Computed values

r²SCAN ΔSCF on r²SCAN+rVV10 geometries run on clean Cu(111) surface, surface Cu atom (bonded to 9 Cu, and to C of the adsorbate; 0.1 Å above the adsorbate-free surface's top heavy atom; one of 3 alike) beside the adsorbed product of the step AlMe3 → AlMe2* + Me*, θ = 1.14 nm⁻² (remark: its lab check passed, but had no case like this; the product may have lower forms) finished: BE(Cu 2p3/2) relative to the Fermi edge with single-line experimental calibration = 932.62 eV, Cu 2p3/2 BE shift from the substrate signal = -0.18 eV, ΔBE_initial(Cu 2p3/2) vs. substrate peak = -0.19 eV, final-state term of ΔEB(Cu 2p3/2) relative to the substrate peak = 0.01 eV
r²SCAN ΔSCF on r²SCAN+rVV10 geometries run on pristine Cu₂O (111) facet, surface Cu atom (bonded to O, and to O of the adsorbate; 0.6 Å below the adsorbate-free surface's top heavy atom) beside reacted MeSO3H (split into CH3O3S (on Cu) and H (on O)), θ = 0.81 nm⁻² (remark: its lab check passed, but had no case like this; another termination may be more stable; the surface is metastable, as it has a lower form; includes a rearrangement of the slab; its calibration, in a metal, may not carry over; other products may be lower; less sure for a transition metal in a compound) finished: Cu 2p3/2 BE (vs. E_vac of the adsorbate-free surface, one-point calibration to experiment) = 937.61 eV